DFT results

Compound & System & Theory & Remark & Ionization potential [eV] \\
\hline
CdGeCl6 & atomically thin sheet & PBE+SOC & - & 7.46 \\
MoS3 & atomically thin sheet & HSE06 hybrid DFT & - & 6.54 \\
HfZrSe4 & atomically thin sheet & DFT (PBEsol) & - & 5.49 \\
PbO & sheet & WC & - & 4.59 \\
MgCdCl4 & atomically thin sheet, on the lattice of MgZnCl4 & DFT (PBEsol) & - & 7.71 \\
SnGeS4 & atomically thin sheet & MS2 & - & 6.84 \\
MoS2 & atomically thin sheet & HSE06 hybrid DFT & - & 6.31 \\
InCl3 & atomically thin sheet & DFT (PBEsol) & - & 8.13 \\
GeSSe & atomically thin sheet, +2.4% uniaxial strain in its plane, at right angles to a shortest lattice vector, other dimensions held & r2SCAN meta-GGA & doubtful & 6.04 \\
GeBi2Te4 & sheet & HSE06@PBE & - & 5.31 \\
InSbSeTe2 & sheet, on the lattice of BiSbSeTe2 & DFT (PBE) & doubtful & 5.45 \\
SnGeRhVTe6 & atomically thin sheet, +4.8% biaxial strain in its plane & PBEsol+U & doubtful & 5.30 \\
ScTeCl & sheet, +2% biaxial strain in its plane & HSEsol & doubtful & 5.15 \\
AgBP2S6 & atomically thin sheet & PBE0@PBE & - & 6.83 \\
Tl3Ga3Se4Te2 & sheet & HSE06@PBE & doubtful & 6.10 \\
MoTe2 & atomically thin sheet & r2SCAN meta-GGA & - & 5.07 \\